Within r2SCAN with HSE06's shift, amorphous Sb22Ge14Te64 (remark: a learned potential made the glass; this method failed a lab check: Tauc gap, between like materials) is found to have a theoretical Tauc gap of 0.526 eV.

Within r2SCAN with HSE06's shift, a-Hf$_{20.5}$Al$_{19.7}$O$_{38.3}$N$_{21.5}$ (remark: a learned potential made the glass) is found to have a theoretical Tauc gap of 3.77 eV and a refractive index n at λ = 633 nm of 2.159.

amorphous Ta56Si35Hf9 oxide was studied in r2SCAN with HSE06's shift (remark: a learned potential made the glass), where its theoretical Tauc gap equals 5.03 eV and its refractive index n at λ = 633 nm equals 1.857.

amorphous Si83Li17 oxide was studied in r2SCAN with HSE06's shift (remark: a learned potential made the glass), where its theoretical Tauc gap equals 7.18 eV and its refractive index n at λ = 633 nm equals 1.494.